Computed values

TASK predicts that a near-interface Ga vacancy, Al2O3 on As-terminated (001) In0.5Ga0.5As (2.4 Å into the In0.5Ga0.5As from interface 2, the lower As-terminated (001) face of In0.5Ga0.5As against Al2O3, at a site bonded to 4 As) (remark: one site in one model; the defect moves or rebonds away from this site; not converged with the cell's size; the same calculation in HSE06 missed its lab check) has a (+1/-1) charge transition level above the VBM of In0.5Ga0.5As of 0.73 eV and a (-1/-3) charge transition level above the VBM of In0.5Ga0.5As of 0.80 eV.